Calculated properties

Pt_2 cluster on the clean RuAl(110) surface, lowest-energy non-flat-lying structure by DFT (PBEsol) => shortest Pt-Pt bond length in the cluster 2.32 Å, min. distance to a surface ruthenium atom 2.45 Å, net atomic charge summed over the cluster, Bader method -0.91 e, Hirshfeld-partitioned net spin moment on the supported cluster 0.0 μB, cluster adhesion energy referenced to the unrelaxed gas-phase cluster in its supported shape (positive means bound) 5.07 eV
a 5-atom Pt cluster on monolayer MoSe2, lowest flat-lying form by r²SCAN+rVV10 (remark: the flat form may be barely stable, or a saddle) => shortest Pt-Pt bond length in the cluster 2.52 Å, min. distance to a surface selenium atom 2.34 Å, net atomic charge summed over the cluster, Bader method -0.36 e, Hirshfeld-partitioned net spin moment on the supported cluster 1.2 μB, cluster adhesion energy referenced to the unrelaxed gas-phase cluster in its supported shape (positive means bound) 3.85 eV